DFT results

Mn₂ZnC(10-10) surface (#194) (12.2 Å thick film) was studied in r2SCAN meta-GGA, where its surface energy equals 2.06 J m-2.

Neutral antisite silicon on the selenium sublattice (Si(Se)) (site 4 of 6) in BaGa₂SiSe₆ (#1) (calculated in a cell of 30 atoms) was studied in r2SCAN meta-GGA, where its average outward relaxation of the first-neighbor shell around the defect equals -0.108 Å and its displacement d_max of the most displaced host atom equals 0.275 Å.

Within r2SCAN meta-GGA, AgNbS₃ (#63) is found to have a ΔHf of -0.80 eV/atom.

Cr substituting for Ga in Ga2Te5 (I4/m) (1 in 8) was studied in r2SCAN meta-GGA, where its cell spin magnetic moment equals 3 Bohr magnetons and its maximum atom-resolved spin moment equals 3.417 Bohr magnetons.

Mg₃NiIn₃Ge₂(10-10) surface (#189) (12.5 Å thick film) was studied in HSE06 hybrid DFT, where its vacuum work function equals 3.89 eV.

A neutral vacant oxygen site (Va(O)) (site 2 of 3) in BaV₂O₆ (#12) (calculated in a cell of 27 atoms) was studied in DD-r2SCANH, where its theoretical energy of the lowest unoccupied state relative to the highest occupied state equals 2.889 eV, its cell spin magnetic moment equals 2 Bohr magnetons and its maximum atom-resolved spin moment equals 0.712 Bohr magnetons.

A substitutional silver impurity at the magnesium site (Ag(Mg)) in MgCd₂HgS₄ (#121) (site fraction 1/4) was studied in TM (remark: doubtful), where its cell spin magnetic moment equals 0.333 Bohr magnetons and its maximum atom-resolved spin moment equals 0.063 Bohr magnetons.

Sn3Si3N8 (Imm2) was studied in HSE06 hybrid DFT (remark: doubtful: two programs disagree under PBEsol), where its ΔHf equals -0.18 eV/atom.

Within HSE06 hybrid DFT, Cs₂KRbTe₄Se₂ (#8) is found to have a nearest-neighbor distance averaged over Te atoms of 2.576 Å and a nearest-neighbor distance averaged over Se atoms of 2.576 Å.

RaB₂SnO₆ (#148) was studied in HSE06 hybrid DFT, where its theoretical largest gap near EF equals 5.496 eV and its theoretical energy of the lowest unoccupied state relative to the highest occupied state equals 5.496 eV.

Within DFT (PBEsol), the neutral cesium self-interstitial (Csᵢ) in CsRbHgF₆ (#156) (supercell size: 27 atoms, reference: pure elements) is found to have a defect formation enthalpy ΔHf of -2.64 eV.

The (001) surface of Ta2Pd (Fmmm) (12.8 Å film) was studied in r2SCAN meta-GGA, where its theoretical band gap equals 0.00 eV.